Computed values

intermetallic Sr2NiZn6Ga (R-3m, no. 166); r²SCAN; energy of formation -0.25 eV per atom
Ti3Ni7As4 (titanium nickel arsenide) (C2/m, no. 12); r²SCAN; unscreened plasma energy of free electrons 2.04 eV; least unscreened plasma energy over polarisations 1.82 eV; lowest plasmon 19.73 eV; sunlight absorbed by an opaque piece 44 %; daylight through a 10 nm film 20 %; width of hyperbolic range 0.00 eV